Calculated properties

SrAg6Ga2 (space group P4/mmm, #123) | r2SCAN+rVV10 | net moment: 0.00 μB per atom